{"compound": "bilayer of H-MoSTe (Te-Mo-S from the bottom) on H-MoSTe (S-Mo-Te from the bottom) sliding from AbA BcB to AbA CaC stacking", "system": "atomic planes listed from the bottom, A/B/C for anions and a/b/c for cations", "method": "optB86b-vdW", "remark": "the same calculation in r2SCAN+rVV10 missed its lab check; sensitive to the choice of valence shells", "shear soliton width (Frenkel-Kontorova model) [nm]": 4.08}
{"compound": "Te/Te-interfaced GaSe-type Ga2SeTe bilayer, atomic planes Se-Ga-Ga-Te-Te-Ga-Ga-Se from the bottom, sliding AbbA BccB to AbbA CaaC", "system": "atomic planes listed from the bottom, A/B/C for anions and a/b/c for cations", "method": "optB86b-vdW", "remark": "the same calculation in r2SCAN+rVV10 missed its lab check; sensitive to the choice of valence shells", "shear soliton width (Frenkel-Kontorova model) [nm]": 3.92}
{"compound": "an antiparallel bilayer of CdI2-type CaCl2 sliding from AbC AcB to AbC BaC stacking", "system": "sites lettered from the bottom, anions in capitals", "method": "DFT-LDA", "remark": "the same calculation in r2SCAN+rVV10 missed its lab check", "shear soliton width (Frenkel-Kontorova model) [nm]": 2.73}
{"compound": "S/S-interfaced GaSe-type In2SSe bilayer, atomic planes Se-In-In-S-S-In-In-Se from the bottom, sliding AbbA BccB to AbbA CaaC", "system": "atomic planes listed from the bottom, A/B/C for anions and a/b/c for cations", "method": "DFT-LDA", "remark": "the same calculation in r2SCAN+rVV10 missed its lab check", "shear soliton width (Frenkel-Kontorova model) [nm]": 3.01}